## KGeVCl6 [P312, no. 149], neutral K_i, supercell of 27 atoms
r2SCAN results
maximum host-atom displacement: 0.252 angstrom